Computed values

In2AgZn [P4mm] | AM05 (remark: doubtful) | mean magnitude of the group velocity on the Fermi surface 10.83 10⁵ m/s
SrLa [P-3m1] | r²SCAN (remark: doubtful) | mean magnitude of the group velocity on the Fermi surface 2.006 10⁵ m/s
Au3Li [P4/mmm] | LDA (remark: doubtful) | mean magnitude of the group velocity on the Fermi surface 9.905 10⁵ m/s
hcp Al [P6$_3$/mmc], +1.6% [0001] uniaxial strain | HISS | mean magnitude of the group velocity on the Fermi surface 16.92 10⁵ m/s | uniaxial stress σ (positive in tension) 2.713 GPa